DFT results

Compound, Symmetry, Functional, Result
potassium pentavanadate, #157, HSE, calculated smallest valence-to-conduction band separation at the same k-point 3.61 eV
K2Ag2GeS4, Fddd, r2SCANh, calculated smallest valence-to-conduction band separation at the same k-point 2.81 eV; ρ_calc 3.65 g/cm3; E_hull (compound itself excluded from the hull) -25 meV atom⁻¹